## cubic YZrRh2 (No. 225)
r2SCAN meta-GGA results
density: 8.56 g/cm³
energy above competing phases: 69 meV/atom
cohesive energy: 5.98 eV/atom
states at Fermi level: 0.76 per eV per atom

## CdAl2HfS6 (P-3m1)
r2SCAN+rVV10 results
density: 4.11 g/cm³
energy above competing phases: 66 meV/atom
cohesive energy: 4.68 eV/atom

## tetragonal ThMn2Si2 (No. 139)
r2SCAN meta-GGA results
density: 7.49 g/cm³
cohesive energy: 4.98 eV/atom
states at Fermi level: 0.36 per eV per atom

## G-phase Zr6Co16Ge7
r2SCAN meta-GGA results
density: 8.56 g/cm³
energy above competing phases: 36 meV/atom
cohesive energy: 5.12 eV/atom
states at Fermi level: 0.40 per eV per atom

## monoclinic Na2Mn3O4 (No. 12)
r2SCAN+rVV10 results
density: 3.89 g/cm³
energy above competing phases: 136 meV/atom
cohesive energy: 4.42 eV/atom

## orthorhombic Cs2InGaH4 (No. 51)
r2SCAN meta-GGA results
density: 3.84 g/cm³
energy above competing phases: 19 meV/atom
cohesive energy: 2.27 eV/atom

## orthorhombic Ta2MoBC (No. 63)
r2SCAN meta-GGA results
density: 12.88 g/cm³
energy above competing phases: 89 meV/atom
cohesive energy: 7.65 eV/atom
states at Fermi level: 0.37 per eV per atom

## trigonal ZrTi2Cl6 (No. 162)
r2SCAN+rVV10 results
density: 3.54 g/cm³
cohesive energy: 4.50 eV/atom